Calculated properties

We ran HSE06+D3 on C4H12As10S8 (space group P-1) (pressure: 2 GPa) and found that its calculated bandgap is 1.84 eV.

When WO3 (space group Pbcn) (+2.4% uniaxial strain along [001]) is calculated with DFT-PBEsol (remark: doubtful), the hole conductivity effective mass (directional harmonic mean) is 1.748 m_0.

When UBi2 (space group P4/nmm) is calculated with DFT-PBEsol (remark: not the ground state), the electronic DOS in a window of about ±0.2 eV centered on the Fermi energy is 2.939 states/eV per atom, the DOS spin polarization near EF is 84.66 %, the G_VRH is 26.11 GPa, the Young's modulus E in the Hill approximation is 69.84 GPa, the C11 is 102.0 GPa and the C12 is 87.52 GPa.

When C6H8S4 (space group P1) (pressure: 4 GPa) is calculated with rVV10 (remark: doubtful), the CBM effective mass is 3.07 m_0.

When TiSe (space group Pnma) (biaxially strained by -3.6% in the (001) plane) is calculated with DFT-r2SCAN, the longest center-to-vertex distance in the Ti coordination polyhedron is 2.963 Å and the lattice strain perpendicular to the (001) planes is 3.266 %.

We ran GW (G₀W₀@r²SCAN) on ordered Ga0.5Al0.5P0.5As0.5 (space group Pmm2) and found that its calculated bandgap is 1.97 eV.

When Ta2MoSi5C8 (space group R3m) is calculated with BEEF-vdW, the electronic DOS in a window of about ±0.4 eV centered on the Fermi energy is 0.335 states/eV per atom.

When PtRu (space group R-3m) is calculated with DFT-r2SCAN, the θD^el is 407.2 K.